As measured, unstrained HfSrO3 (orthorhombic perovskite, Pnma) has a shear modulus of 87.9 GPa (ceramic, 298 K, 91% dense, ultrasonic pulse-echo) and a Young's modulus of 220 GPa (ceramic, 298 K, 91% dense, ultrasonic pulse-echo). According to PBEsol, HfSrO<sub>3</sub> (space group Pm-3m, cubic) (on the lattice of SrTiO3) has a G<sub>H</sub> of 151.5 GPa, a polycrystalline Young's modulus (Hill) of 394.1 GPa, an elastic constant C<sub>11</sub> of 693.6 GPa, an elastic constant C<sub>12</sub> of 148.1 GPa and an elastic constant C<sub>44</sub> of 99.95 GPa.
According to PBE, perovskite MnRbF<sub>3</sub> (+1.6% biaxial strain in the (001) plane) has a cell volume per atom of 16 A^3/atom.